DFT results

* w-AlN:Sc with Sc at 50% of cation sites, (0001) film at 0% biaxial strain, one quasi-random Al24Sc24N48 cell, lowest unconstrained path found for polarization reversal in 48 formula units: HSE06 on r²SCAN+rVV10 geometries (remark: not checked against measurements) switching barrier 36.4 meV per formula unit
* wurtzite AlN with Ge on 18.8% of the cation sites and compensating vacancies on 6.25% of the cation sites, stress-free, one quasi-random Al36Ge9N48 cell, lowest unconstrained path found for polarization reversal in 48 formula units: DFT (LDA) (remark: not checked against measurements) switching barrier 71.4 meV per formula unit
* wurtzite GaN with Mg on 8.33% of the cation sites and Ti on 8.33% of the cation sites, stress-free, one quasi-random Ga40Mg4Ti4N48 cell, uniform polarization reversal through the layered hexagonal structure: DFT-r2SCAN (remark: not checked against measurements) switching barrier 359.6 meV per formula unit, energy of the reversed state relative to the start, with the dopants left in place 3.2 meV per formula unit, spontaneous polarization (half the charge switched along c) 130.4 μC/cm²
* polar orthorhombic (Pca21) Hf0.5Zr0.5O2 with Ge on 6.25% of the cation sites, (001) film at +1% biaxial strain, one quasi-random Hf15Zr15Ge2O64 cell, uniform polarization reversal through the tetragonal structure: HSE06 on r²SCAN+rVV10 geometries (remark: not checked against measurements; the tetragonal structure is distorted) switching barrier 24.3 meV per formula unit